Simulation summary

DFT-r2SCAN run on Ca1 Mg9 Sr2 (#166) finished: states at the Fermi level per eV per atom of its element (Sr 4d) = 1.11, states at the Fermi level per eV per atom of its element (Ca 3d) = 0.89
DFT-r2SCAN run on V2C (divanadium carbide) (#60) finished: states at the Fermi level per eV per atom of its element (V 3d) = 0.64, states at the Fermi level per eV per atom of its element (C 2p) = 0.036
DFT-r2SCAN run on Ti2AlSi2 (P4/mbm) finished: states at the Fermi level per eV per atom of its element (Ti 3d) = 1.02, states at the Fermi level per eV per atom of its element (Al 3p) = 0.12, states at the Fermi level per eV per atom of its element (Si 3p) = 0.087
DFT-r2SCAN run on Ru6 Si5 Zn1 (#71) finished: states at the Fermi level per eV per atom of its element (Ru 4d) = 0.27, states at the Fermi level per eV per atom of its element (Zn 3d) = 0.020, states at the Fermi level per eV per atom of its element (Si 3p) = 0.089
DFT-r2SCAN run on Ba1 Cu1 Sr2 (#52) finished: states at the Fermi level per eV per atom of its element (Ba 5d) = 1.22, states at the Fermi level per eV per atom of its element (Sr 4d) = 0.74, states at the Fermi level per eV per atom of its element (Cu 3d) = 0.033
DFT-r2SCAN run on Cu1 Pt2 Sn1 (#139) finished: states at the Fermi level per eV per atom of its element (Pt 5d) = 0.20, states at the Fermi level per eV per atom of its element (Cu 3d) = 0.095, states at the Fermi level per eV per atom of its element (Sn 5s) = 0.067, states at the Fermi level per eV per atom of its element (Sn 5p) = 0.27
DFT-r2SCAN run on Ru2 Sc1 Ti1 (#123) finished: states at the Fermi level per eV per atom of its element (Sc 3d) = 0.27, states at the Fermi level per eV per atom of its element (Ti 3d) = 0.45, states at the Fermi level per eV per atom of its element (Ru 4d) = 0.26
DFT-r2SCAN run on CuAg14Ge (Amm2) finished: states at the Fermi level per eV per atom of its element (Cu 3d) = 0.10, states at the Fermi level per eV per atom of its element (Ag 4d) = 0.047, states at the Fermi level per eV per atom of its element (Ge 4s) = 0.10, states at the Fermi level per eV per atom of its element (Ge 4p) = 0.66
DFT-r2SCAN run on Bi3 Ti2 Zr3 (#193) finished: states at the Fermi level per eV per atom of its element (Zr 4d) = 1.35, states at the Fermi level per eV per atom of its element (Ti 3d) = 1.11, states at the Fermi level per eV per atom of its element (Bi 6s) = 0.013, states at the Fermi level per eV per atom of its element (Bi 6p) = 0.073
DFT-r2SCAN run on Al2 Ni3 Ti1 (#123) finished: states at the Fermi level per eV per atom of its element (Ti 3d) = 1.13, states at the Fermi level per eV per atom of its element (Ni 3d) = 0.56, states at the Fermi level per eV per atom of its element (Al 3p) = 0.23
DFT-r2SCAN run on Pt2 Sc4 Sn1 (#194) finished: states at the Fermi level per eV per atom of its element (Sc 3d) = 0.42, states at the Fermi level per eV per atom of its element (Pt 5d) = 0.11, states at the Fermi level per eV per atom of its element (Sn 5s) = 0.007, states at the Fermi level per eV per atom of its element (Sn 5p) = 0.16
DFT-r2SCAN run on Se19 Ti20 (#1) finished: states at the Fermi level per eV per atom of its element (Ti 3d) = 0.52, states at the Fermi level per eV per atom of its element (Se 4p) = 0.043